Hf3Sn (space group P63/mmc), 119Sn Mössbauer spectrum / r2SCAN / isomer shift against CaSnO3 or SnO2 (Sn) 1.40 mm/s / quadrupole splitting (Sn) 0.21 mm/s / field gradient Vzz (Sn) -2.50 ×10²¹ V/m² / field gradient's asymmetry (Sn) 0.00
YPdAl (space group Pnma) / r2SCAN / volume 19.8 Å³ per atom